Computed values

tetragonal SnGeO4 (space group I41md, no. 109)
functional: DD-RSH-CAM
computed band gap: 4.6 eV